Ca4Ga3Si in Pmm2 by r2SCAN -> volume 25.6 Å³ per atom
Y5CSe4 in I4/m by r²SCAN, for the best-conducting or the mean polarisation -> energy of the lowest plasmon for the best-conducting or the mean polarisation 1.90 eV
NdSb3Te6 in R-3m by r²SCAN with independent particles and HSE06's gap, where absorption reaches 1 per μm (remark: by direct transitions alone, 0.30 eV above the indirect gap) -> photon energy at which absorption reaches 1 per μm 1.10 eV
V2Al in I4/mmm by r2SCAN -> volume 14.1 Å³ per atom
Ba3Mn2O8 in R-3m, (10-11) surface by r2SCAN -> surface energy 0.66 J/m²
Sc2TiO5 in Cmcm by HSE06 -> net magnetic moment 0.00 μB per atom
Pd4S in P-42_1c by r2SCAN -> London penetration depth without defects in r2SCAN, with any correction for spin-orbit coupling 86 nm, coherence length without defects in r2SCAN, with any correction for spin-orbit coupling 2880 nm, product of λ and the phonons' mean square energy 107 meV², logarithmic mean energy of the phonons that couple in r2SCAN, with any correction for spin-orbit coupling 13.3 meV
chalcopyrite MgGeAs2 by Boltzmann equation in the hybrid HSE06 -> share of the lattice thermal conductivity that is tunnelling between modes at 300 K by the Boltzmann equation in HSE06 1.01 %, ratio of the best direction's lattice thermal conductivity to the worst's at 300 K by the Boltzmann equation in HSE06 1.15, lattice thermal conductivity in its worst direction at 300 K by the Boltzmann equation in HSE06 14.98 W/(m K), mean width of the phonons, as a share of their frequency, at 300 K by the Boltzmann equation in HSE06 0.61 %, mean lattice thermal conductivity in HSE06 at 300 K 15.7 W/(m K)
VTiB3 in Cmcm, (111)-oriented surface by r2SCAN -> work function 4.41 eV
MnPd4Au3 in I4/mmm by Meep, on r²SCAN -> wire-grid extinction ratio at 193 nm 13.4 dB, wire-grid transmittance at 193 nm 24 %
LaBa4O5 in I4, (001)-oriented surface by r²SCAN+rVV10 -> surface energy 0.57 J/m²
Mn3Na2O7 in P-1 by r²SCAN+U -> bulk modulus 92 GPa
Nb3GeC in Cmcm by r2SCAN -> bulk modulus 220 GPa
Li2ZnGeO4 in Pc by HSE06 -> volume 10.9 Å³ per atom
Zr3N in P6_322, (11-22)-oriented surface by r2SCAN -> surface energy 2.09 J/m²
Al3CuHf2 in R-3m by r2SCAN -> formation energy -0.50 eV per atom
ZrPd2 in I4/mmm by r2SCAN -> volume 17.2 Å³ per atom
Ag2MgSiSe4 in I-42m by AMSET without the carriers' screening of phonons (r²SCAN's bands fitted to HSE06's, with spin-orbit coupling) -> share of polar phonons in the pure crystal's scattering of electrons at 600 K 94 %, ratio of the best axis's peak power factor with electrons at 600 K by AMSET to the worst axis's at that doping 1.1, peak power factor with electrons at 600 K by AMSET along the best axis 4.7 μW/(cm K²), conductivity with 10¹⁹ electrons per cm³ at 600 K by AMSET 128 S/cm, mobility with 10¹⁹ electrons per cm³ at 600 K by AMSET 80 cm²/(V s)
NbTiBiO6 in Pna2_1, (110)-oriented surface by r²SCAN+rVV10 -> surface energy 0.91 J/m²
TaOsSr2O6 in C2/m by r2SCAN -> net magnetic moment 0.10 μB per atom
NiAsO3 in P-31m, temperature: 300, mass of: O, mass: 300.0 by Boltzmann equation in r²SCAN+U, with O's mass set to 300 (remark: without scattering by spins) -> lattice thermal conductivity along b at 300 K by the Boltzmann equation in r2SCAN+U, with one element's mass changed 7.04 W/(m K), lattice thermal conductivity along c at 300 K by the Boltzmann equation in r2SCAN+U, with one element's mass changed 4.53 W/(m K)
Mg5SeS4 in I4/mmm, gap: own, wavelength: 2000, height: 400 by MPB, on r²SCAN -> least pitch of two waveguides at 2000 nm 2342 nm
GaNd3O6 in Cmc2_1 by Boltzmann equation in the hybrid HSE06 -> share of the lattice thermal conductivity that is tunnelling between modes at 300 K by the Boltzmann equation in HSE06 9.18 %, ratio of the best direction's lattice thermal conductivity to the worst's at 300 K by the Boltzmann equation in HSE06 1.65, lattice thermal conductivity in its worst direction at 300 K by the Boltzmann equation in HSE06 3.05 W/(m K), mean width of the phonons, as a share of their frequency, at 300 K by the Boltzmann equation in HSE06 2.29 %, mean lattice thermal conductivity in HSE06 at 300 K 3.94 W/(m K)
Sr2In2S5 in P-3m1 by r²SCAN+rVV10 -> lattice thermal conductivity along a at 300 K by the Boltzmann equation in r2SCAN 7.15 W/(m K), lattice thermal conductivity along b at 300 K by the Boltzmann equation in r2SCAN 7.15 W/(m K), lattice thermal conductivity along c at 300 K by the Boltzmann equation in r2SCAN 1.69 W/(m K), free path beyond which half of the heat is carried at 300 K by the Boltzmann equation in r2SCAN 28.2 nm, mean lattice thermal conductivity with one isotope of each element at 300 K by the Boltzmann equation in r2SCAN 5.35 W/(m K), share of the heat-carrying phonons' scattering that is by four-phonon collisions at 300 K by the Boltzmann equation in r2SCAN 11.7 %